gaseous Ga(SiH3)3, name: tris(silyl)gallium by binary-encounter-Bethe (BEB) theory on Hartree-Fock orbitals with an ωB97M-V threshold (remark: not checked against measurements) → maximum total electron-impact ionization cross section 16.8 Å², energy of the electron-impact ionisation cross-section maximum 59 eV